Calculated properties

At the HSE06 level, an O vacancy with added F near the interface of amorphous Al2O3 on amorphous SiO2 (5.2 Å into the amorphous Al2O3 from interface 1) (remark: one site in one model; not checked against measurements) shows a binding energy (positive if bound) relative to interstitial F 5.1 Å into the amorphous Al2O3, Fermi level at the CBM of amorphous Al2O3 of -0.91 eV.